First-principles data

With DFT (r2SCAN), we obtain for (O2)_i in a-InGaZnO4 (site next to a void, relaxing at q = 0 to triplet O2 with one O–Zn bond of 2.46 Å and no metal bond on the other O) (remark: a learned potential made the glass; not checked against measurements, and a related check on crystals missed; one site in one model) an effective correlation energy U of 0.85 eV.